First-principles data

rhombohedral RuCoNi2 (11-20) surface (#166), film 7.6 angstroms in thickness by r²SCAN (remark: doubtful: it includes the strain energy of another functional's geometry) => surface energy σ 2.41 J m-2